| compound | system | functional | remark | ZPE correction to the reaction energy (separated reactants → product) [eV] |
|---|---|---|---|---|
| Si(100) 2×1 with both atoms of every dimer bearing one F | etch step (*Ge)(*Si)SiF2 + F2(g) → (*Si)SiF3 + *GeF (F2 breaking the Si-Ge back bond; once the site has reacted with 1 F2; Ge in place of one of the site's Si neighbours), A = 1.18 nm² per surface cell | r²SCAN+rVV10 | a ligand bridges two atoms, which the equation doesn't show | 0.07 |